DFT results

formula, space group, case, method, remark, work function Φ [eV]
rhombohedral AuAg(10-10) surface, R-3m, 4.2 Å film, PBE, -, 4.83
trigonal ZrSeTe, P3m1, "two-dimensional crystal, 1 layer", LDA, -, 5.20
Zr₃RuW₂Si₃, -, "(010)-cut slab, about 12 Å thick ({10-10} on the underlying hexagonal axes), with C for the outermost Si", PBE, -, 3.49
orthorhombic TaWMo(010) surface, Fmm2, 4.6 Å film, PBE, -, 4.56
GaAl2, I4/mmm, "(001) surface, 5.9 Å film", PBE+D2, -, 4.33
tin, -, "(111)-cut slab, about 8 Å thick, with Ge for the outermost Sn", PBEsol, doubtful, 4.32
W3Ge2Si4, Fmm2, "(010) surface, 13.9 Å film", rev-vdW-DF2, -, 4.59
hexagonal ScCuSi(10-10) surface, P-62m, 11.0 Å film, PW91, -, 2.84
trigonal VAlBi(0001) surface, P3₁12, 12.1 Å film, PBE, doubtful, 3.98
orthorhombic PdNiSi₂(100) surface, Pmn2₁, 6.8 Å film, PBE, -, 4.61
manganese aluminum germanide, -, "(001)-cut slab, about 12 Å thick", PBEsol, -, 4.62
TiWRuCu, P4mm, "(110) surface, 4.4 Å film", r²SCAN, -, 4.12
YScPb, I4/mmm, "(100) surface, 4.5 Å film", r²SCAN, -, 3.36
molybdenum, -, "(110)-cut slab, about 9 Å thick, with Fe for the outermost Mo", PBEsol, -, 4.39
rhombohedral InSbTe₃, R3m, "two-dimensional crystal, 3 layers", PBE+D3(BJ), doubtful, 5.12
Ni3S2, -, "(10-11) film, about 8 Å thick, with V for the outermost Ni", PBE, -, 3.74